| compound | symmetry | expt. | method | remark | result |
|---|---|---|---|---|---|
| monoclinic LaAu3Ge | Cm, No. 8 | - | r²SCAN | - | electrons per atom (filled shells, La 5d) 2.0; band centre from the Fermi level (filled shells, La 5d) -2.78 eV; electrons per atom (filled shells, La 4f) 0.2; band centre from the Fermi level (filled shells, La 4f) -2.21 eV; electrons per atom (filled shells, Au 5d) 9.6; band centre from the Fermi level (filled shells, Au 5d) -4.83 eV |
| C7H6Cl2N2S | P-1 | - | r2SCAN+rVV10 shifted to the HSE06 gap | - | refractive index at 589 nm (at 47° from b) 1.67; refractive index at 589 nm (at 43° from b) 1.91; refractive index at 589 nm (at 33° from c) 2.13 |
| tetragonal Gd2VZnAs2O2 | P-4m2, No. 115 | - | r²SCAN | - | mean Bader charge (Gd) 2.03 e; mean Bader charge (V) 1.00 e; mean Bader charge (Zn) 0.34 e; mean Bader charge (As) -1.34 e; mean Bader charge (O) -1.37 e |
| CaLa5Zn4 | P4/mmm | - | r²SCAN | - | bulk modulus 36 GPa |
| cubic ordered Mg0.5Zn0.5Cu2 | F-43m, No. 216 | - | r²SCAN | - | bulk modulus 115 GPa |
| orthorhombic NbB | Pnma, No. 62 | NbB (Cmcm): Debye temperature = 566 K (calorimetric, traces of Nb3B2, low-temperature specific heat) | r²SCAN | metallic, and in good metals electrons carry most of the heat | bulk over shear modulus 1.31; longitudinal sound speed 8.56 km/s; transverse sound speed 5.27 km/s; mean sound speed 5.81 km/s; Debye temperature 768 K; minimum lattice thermal conductivity 2.1 W/(m K) |
| rhombohedral EuVF6 | R-3, No. 148 | - | r2SCAN+U | - | states at the Fermi level 0.61 per eV per atom |
| monoclinic K2TlGaBr4 | P2/m, No. 10 | - | r2SCAN+rVV10 | - | electron mass (along b) 0.39 m_e; electron mass (along c) 0.40 m_e; electron mass (normal to the bc plane) 0.85 m_e |